Cu2GeTe3 (Imm2), (101) surface, ending in 2 Cu over Ge and, on the other side, ending in 2 Te over Te by r2SCAN+rVV10 -> mean surface energy γ 0.44 J/m2, mean direction-averaged surface stress (tensile positive) 0.3 N/m
GaAs, pair made of a substitutional oxygen impurity at the arsenic site and a substitutional zinc impurity at the gallium site (OAs–ZnGa) by HSE06 -> spin magnetic moment in the 0 charge state 0 μB